Computed values

Within r²SCAN, Ti10CoSnSb4 [I422] is found to have a Bader volume averaged over Ti sites of 12.7 Å3, a Bader volume averaged over Co sites of 19.3 Å3, a Bader volume averaged over Sn sites of 25.2 Å3 and a Bader volume averaged over Sb sites of 28.6 Å3. Ga4 La2 Pd3 Sc1 [P4̄m2, No. 115] was studied in r²SCAN, where its ε_2^inter(0.5 eV) equals 78, its ε_2^inter(0.75 eV) equals 51, its ε_2^inter(1 eV) equals 42, its ε_2^inter(1.25 eV) equals 26, its ε_2^inter(1.5 eV) equals 25 and its ε_2^inter(2 eV) equals 13. Within r²SCAN, Ba3 O6 Sb1 [P2₁/c, No. 14] is found to have an EFG V_zz (Sb) of -3.39 ×10²¹ V/m², a η of the EFG at Sb of 0.53, an absolute value of eQV_zz/h at the antimony nucleus of 44.5 MHz and a highest Sb NQR frequency of 12.7 MHz. C₂₀H₁₈OS [P2₁, No. 4] was studied in r²SCAN+rVV10, where its C 2p orbital occupancy per atom equals 2.8, its centroid of the occupied C 2p PDOS (E_VBM = 0) equals -4.49 eV, its H 1s orbital occupancy per atom equals 0.7, its centroid of the occupied H 1s PDOS (E_VBM = 0) equals -5.35 eV, its O 2p orbital occupancy per atom equals 4.6 and its centroid of the occupied O 2p PDOS (E_VBM = 0) equals -3.26 eV.